First-principles data

We ran SevenNet-0 (machine-learned potential) on HfN2Nb [P-6m2, hexagonal] and found that its average volume per atom is 11.3 Å^3/atom.

We ran GGA-PBEsol on MgSnS2 [P4/mmm] and found that its average volume per atom is 20.9 Å^3/atom.